Simulation summary

AlZn4LiSi6S6 [Cmc21, #36]
functional: r2SCAN+rVV10
magnetic moment per atom: 0.00 μ_B/atom

TlMg5Cd2InSe8 [P2/m]
functional: DFT-r2SCAN
magnetic moment per atom: 0.00 μ_B/atom

ZnPd2Si [P21/m, #11]
functional: DFT-r2SCAN
magnetic moment per atom: 0.00 μ_B/atom

InNb5ZrSc4C8 [P2/m, #10]
functional: DFT-r2SCAN
magnetic moment per atom: 0.00 μ_B/atom

Tl2SiO3 [P4/n]
functional: DFT-r2SCAN
magnetic moment per atom: 0.00 μ_B/atom

Ge2Nb2O7 [P21, #4]
functional: DFT-r2SCAN
magnetic moment per atom: 0.00 μ_B/atom

Hg7Be8SnTe16 [P-4]
functional: r2SCAN+rVV10
magnetic moment per atom: 0.00 μ_B/atom

MgZrRh2 [P63/mmc]
functional: DFT-r2SCAN
magnetic moment per atom: 0.00 μ_B/atom

NaCuO [I4/mmm]
functional: DFT-r2SCAN
magnetic moment per atom: 0.00 μ_B/atom

Ni3CoYB [P6/mmm, #191]
functional: DFT-r2SCAN
remark: the magnetic order is undecided
magnetic moment per atom: 0.00 μ_B/atom

Ta2CSe2 [P-3m1]
functional: DFT-r2SCAN
magnetic moment per atom: 0.00 μ_B/atom

NaTa4Ni20Cu4Te4 [P4/mmm]
functional: DFT-r2SCAN
magnetic moment per atom: 0.00 μ_B/atom